Computed values

rev-vdW-DF2 run on (0001) face of beta-Si3N4 carrying 6.0 NH2 sites and 6.0 NH sites per nm², band of the antisymmetric N-H stretch of weakly hydrogen-bonded NH2 bonded to Si (3 modes per cell) at the reacting site after the step N-H* + SiMe3(NMe2) → N-SiMe2(NMe2)* + CH4, in-plane cell area of 1.5 nm² (remark: such values missed their lab check in r2SCAN+rVV10; the product may have lower forms) finished: harmonic wavenumber (intensity-weighted mean) = 3497 cm-1
r2SCAN+rVV10 run on α-cristobalite SiO2(101) with 4.9 single silanols per nm², band of the Si-O stretch of OH bonded to Hf and Si (mixed with the motion of the slab's own bonds; one mode per cell) at the reacting site before the step Hf-O-H* + ZrCl4 → Hf-O-ZrCl3* + HCl (earlier: HfCl4 binds at O-H and loses Cl as HCl, then H2O replaces the grafted group's Cl with OH, releasing HCl (three times)), 1.6 nm² cell (remark: such values missed their lab check in r2SCAN+rVV10) finished: harmonic wavenumber = 857 cm-1
PBEsol run on α-Al2O3(0001) surface without adsorbates, band of the Hf-Cl stretch of Cl bonded to Hf (one mode per cell) at the reacting site after the step HfCl4 → HfCl3* + Cl*, in-plane cell area of 1.4 nm² (remark: such values missed their lab check in r2SCAN+rVV10; the product may have lower forms; less sure, as it couples to atoms that were held) finished: harmonic wavenumber = 375 cm-1
PBEsol run on otherwise hydrogen-covered silicon (110) face, band of the Ge-Si stretch of SiH2 bonded to Cl and Ge (mixed with the motion of the slab's own bonds; one mode per cell) at the reacting site after the step SiH2Cl2(g) → SiH2Cl* + Cl* (at two bonded surface atoms (bare Ge and bare Ge)), in-plane cell area of 1.3 nm² (remark: the product may have lower forms; less sure, as it couples to atoms that were held) finished: harmonic wavenumber = 330 cm-1
r2SCAN+rVV10 run on hydroxylated monoclinic HfO2(-111), with 2.3 terminal OH and 2.3 bridging OH per nm², band of the rock of CH2 bonded to C and Zn (one mode per cell) at the reacting site after the step O-H* + ZnEt2 → O-ZnEt* + C2H6, 1.3 nm² cell (remark: such values missed their lab check in r2SCAN+rVV10; the product may have lower forms) finished: harmonic wavenumber = 639 cm-1, harmonic wavenumber with D in place of H = 493 cm-1
r2SCAN+rVV10 run on otherwise H-covered 4H-SiC(000-1) with bilayer steps, band of the antisymmetric Si-H stretch of SiH3 bonded to Si (one mode per cell) at the reacting site after the step SiH4(g) → SiH3* + H* (at an atom of a step's edge and the lower terrace's nearest (bare Si and bare C); with very narrow terraces), in-plane cell area of 2.6 nm² (remark: the product may have lower forms) finished: harmonic wavenumber = 2199 cm-1, anharmonic wavenumber (Morse estimate) = 2121 cm-1, harmonic wavenumber with D in place of H = 1588 cm-1
rev-vdW-DF2 run on otherwise hydrogen-covered germanium (110) face, band of the symmetric P-H stretch of PH2 bonded to Ge (one mode per cell) at the reacting site after the step PH3(g) → PH2* + H* (at two bonded surface atoms (bare Ge and bare Ge)), in-plane cell area of 1.4 nm² (remark: the product may have lower forms) finished: harmonic wavenumber = 2284 cm-1
RPBE at r2SCAN's lattice run on hafnium(IV) silicate in I41/amd, H in an interstitial position paired with a P-for-Si substitution (H_i–P_Si), charge -2, C1 symmetry, local vibrational mode: the 2nd highest of 2, a bend or wag of H across its bonds to Si and Si (remark: the structure may be metastable in r2SCAN) finished: harmonic wavenumber = 1337 cm-1
PBEsol at r2SCAN's lattice run on HfZrO4 in Pc, C on O's site next to Mg on Hf's site, polar orthorhombic phase, Hf and Zr in alternate (001) planes, charge +2, at a 3-fold site of O, C1 symmetry, local vibrational mode: the 3rd highest of 3 (remark: its lab check passed, but had no case like this; may lie within the host's longitudinal optical band) finished: harmonic wavenumber = 783 cm-1
PBEsol run on hydroxylated bixbyite-type In2O3(111) (3.4 bridging OH nm⁻²), band of the skeletal bend at Si bonded to three C and O (mixed with the skeletal bend at In bonded to six O; antisymmetric In-O stretch of O bonded to two In and Si; the higher in wavenumber of 2 such; one mode per cell) at the reacting site after the step O-H* + SiMe3(NMe2) → O-SiMe3* + HNMe2, in-plane cell area of 1.8 nm² (remark: such values missed their lab check in r2SCAN+rVV10; the product may have lower forms; less sure, as it couples to atoms that were held) finished: harmonic wavenumber = 362 cm-1
HSE06 at r2SCAN's lattice run on indium gallium zinc oxide in P2/m, O interstitial paired with a Si-for-Ga substitution (O_i–Si_Ga), Ga and Zn ordered in rows, charge -1, C1 symmetry, local vibrational mode: the highest of 4 (remark: its lab check passed, but had no case like this) finished: harmonic wavenumber = 929 cm-1
rev-vdW-DF2 run on NH2/H-terminated AlN(10-10) (one NH2 on each surface Al, one H on each surface N), band of the Al-N stretch of NH2 bonded to Al (mixed with the motion of the slab's own bonds; one mode per cell) at the reacting site after the step N-H* + HfCl4 → N-HfCl3* + HCl, in-plane cell area of 0.9 nm² (remark: the product may have lower forms) finished: harmonic wavenumber = 713 cm-1
PBEsol at r2SCAN's lattice run on gallium mononitride, B-for-Ga substitution (BGa), charge 0, C3v symmetry, local vibrational mode: the 3rd highest of 4, 2-fold degenerate, in a phonon gap (remark: its lab check passed, but had no case like this) finished: harmonic wavenumber = 443 cm-1
PBEsol run on clean Si0.25Ge0.75(001)-2×1, band of the bend of SiH bonded to two Ge and Si (2 modes per cell) at the reacting site after the step GeH4(g) → GeH3* + H* (at the two atoms of one dimer (bare Si and bare Si)), in-plane cell area of 2.5 nm² (remark: the product may have lower forms) finished: harmonic wavenumber (intensity-weighted mean) = 573 cm-1
rev-vdW-DF2 run on pristine Cu(111) slab, band of the bend of NH bonded to C and two Cu (the 2nd highest in wavenumber of 4 such; one mode per cell) at the reacting site after the step aniline → NHPh* + H* (aniline dissociates at a bond to H), in-plane cell area of 0.9 nm² (remark: such values missed their lab check in r2SCAN+rVV10; the product may have lower forms) finished: harmonic wavenumber = 567 cm-1
PBEsol run on pristine Ru(0001) slab, band of the symmetric C-H stretch of CH3 bonded to N (4 modes per cell) at the reacting site after the step Hf(NMe2)4 → Hf(NMe2)3* + NMe2*, in-plane cell area of 1.0 nm² (remark: such values missed their lab check in r2SCAN+rVV10; the product may have lower forms) finished: harmonic wavenumber (intensity-weighted mean) = 2839 cm-1